Computed values

At the BEEF-vdW level, a neutral tungsten vacancy (next to 6 Se) in W2MoSe2Te4 [P3m1] (36-atom supercell, referenced to the pure elements) (remark: doubtful: it includes the strain energy of another functional's geometry) shows a formation energy of 3.9 eV.
At the HSE06 level, a neutral strontium vacancy in SrMg5 [P4/mmm] (Mg-rich case, periodic cell with 54 atoms) (remark: doubtful: it includes the strain energy of another functional's geometry) shows a formation energy of 1.2 eV.